Calculated properties

With r²SCAN+U, we obtain for orthorhombic MnPtCr₂O₈ (space group #65) a color coordinate L* of 55, a CIELAB a* of -1, a CIELAB b* of -6 and a colour coordinate C* (CIELAB) of 6. Calculations on MgZn2-type SmOs₂ with DFT-r2SCAN yield a color coordinate L* of 83, a CIELAB a* of 3, a CIELAB b* of 2 and a colour coordinate C* (CIELAB) of 4.